Simulation summary

Task: estimate the r²SCAN+rVV10 with HSE06 band edges result for a fluorine atom occupying a tellurium lattice site in Cd3BeTe4 (#121).
Answer: (1+/1−) transition level above the valence band 0.97 eV and (1+/1−) transition level below the conduction band 1.09 eV